{"formula": "Al4SeS3Te2", "sg": "Cm, #8", "xc": "r2SCAN", "m_h* (harmonic average over directions) [m₀]": 1.728, "isotropic shear modulus μ (Hill approximation) [GPa]": 22.09, "Hill-averaged Young's modulus [GPa]": 53.36, "enthalpy of mixing ΔH_mix from the I41md end members Al2Se2Te and Al2S2Te [meV per atom]": 1.290, "ν_H": 0.208, "polycrystalline longitudinal elastic wave velocity v_l [km/s]": 4.210}
{"formula": "Pd3NiY4Si2", "sg": "Cm, #8", "xc": "r2SCAN", "average volume per atom [Å³/atom]": 19.5}
{"formula": "Pd3CoFe2 (110)", "sg": "P4/mmm, #123", "case": "t_film = 5.6 Å", "xc": "EAM (force field)", "E_surf [J m-2]": 1.73}
{"formula": "Ti3TaC4", "sg": "Cmmm, #65", "case": "Sc substitutional on Ti (site 1 of 2), substitution level 1/12", "xc": "vdW-DF2", "remark": "doubtful: it includes the strain energy of another functional's geometry", "substitution energy E_sub [eV]": 0.33}
{"formula": "Zn4Cd2S5Se", "sg": "Cm, #8", "case": "neutral Zn on the Cd site (next to 4 S), 36-site supercell, all Δμ = 0 relative to the elemental phases", "xc": "TM", "remark": "doubtful: it includes the strain energy of another functional's geometry", "defect formation enthalpy ΔH_f [eV]": -0.30}
{"formula": "Ga4Mo3", "sg": "Immm, #71", "xc": "LDA", "theoretical band gap [eV]": 0.00}
{"formula": "pyrite-type GeN2", "sg": "Pa-3, #205", "case": "Be substitutional on Ge, substitution level 1/16", "xc": "r2SCAN+D3(BJ)", "substitution energy E_sub [eV]": 0.71}
{"formula": "Zn3Ni2Y", "sg": "P6/mmm, #191", "case": "neutral Y on the Ni site, 36-site supercell, all Δμ = 0 relative to the elemental phases", "xc": "HSE06", "remark": "doubtful: it includes the strain energy of another functional's geometry", "defect formation enthalpy ΔH_f [eV]": 2.19}